Ba3Eu2Si2N6 [C2/c, No. 15] / DFT (r2SCAN) / mean Bader charge (Ba): 1.35 e / mean Bader charge (Eu): 1.42 e / mean Bader charge (Si): 3.07 e / mean Bader charge (N): -2.17 e
Y3Zr2Zn3 [Immm, No. 71] / DFT (r2SCAN) / mean Bader charge (Y): 1.42 e / mean Bader charge (Zr): 0.04 e / mean Bader charge (Zn): -1.45 e
RbGe2SbCl8 [P-1, No. 2] / r2SCAN+rVV10 / mean Bader charge (Rb): 0.88 e / mean Bader charge (Ge): 1.18 e / mean Bader charge (Sb): 1.69 e / mean Bader charge (Cl): -0.62 e
Hf4Mn3Co [P2/m, No. 10] / DFT (r2SCAN) / mean Bader charge (Hf): 0.94 e / mean Bader charge (Mn): -0.80 e / mean Bader charge (Co): -1.36 e
NaPr3Ge4O13 [P-1, No. 2] / DFT (r2SCAN) / mean Bader charge (Na): 0.89 e / mean Bader charge (Pr): 2.30 e / mean Bader charge (Ge): 2.44 e / mean Bader charge (O): -1.35 e
Ba5Ga6O14 [Cmc21, No. 36] / DFT (r2SCAN) / mean Bader charge (Ba): 1.59 e / mean Bader charge (Ga): 1.89 e / mean Bader charge (O): -1.38 e
PtZnGa [P42/mmc, No. 131] / DFT (r2SCAN) / mean Bader charge (Pt): -1.24 e / mean Bader charge (Zn): 0.56 e / mean Bader charge (Ga): 0.67 e
Bi2S2BrCl [Pmm2] / r2SCAN+rVV10 / mean Bader charge (Bi): 1.50 e / mean Bader charge (S): -0.93 e / mean Bader charge (Br): -0.52 e / mean Bader charge (Cl): -0.62 e
Rb3TeF8 [I-42m, No. 121] / DFT (r2SCAN) / mean Bader charge (Rb): 0.92 e / mean Bader charge (Te): 3.15 e / mean Bader charge (F): -0.74 e
AgZn2Te3 [Cc, No. 9] / r2SCAN+rVV10 / mean Bader charge (Ag): 0.13 e / mean Bader charge (Zn): 0.56 e / mean Bader charge (Te): -0.42 e
Ba6Rh2PtAg [R3, No. 146] / DFT (r2SCAN) / mean Bader charge (Ba): 1.05 e / mean Bader charge (Rh): -1.73 e / mean Bader charge (Pt): -1.65 e / mean Bader charge (Ag): -1.17 e
Cs5GeP3 [Pnma, No. 62] / r2SCAN+rVV10 / mean Bader charge (Cs): 0.70 e / mean Bader charge (Ge): 0.40 e / mean Bader charge (P): -1.30 e